DD-PBE0 gives scandium(III) sulfide in Fddd (+2.4% biaxial strain in the (001) plane) a calculated smallest valence-to-conduction band gap at the same k-point of 2.022 eV. As measured, unstrained Sc2S3 (Fddd) has a band gap of 2.8 eV.

HSE03 predicts that FO2RbSe in P2_1/m (+1.6% biaxial strain in the (001) plane, other dimensions held) has a calculated smallest valence-to-conduction band gap at the same k-point of 4.976 eV.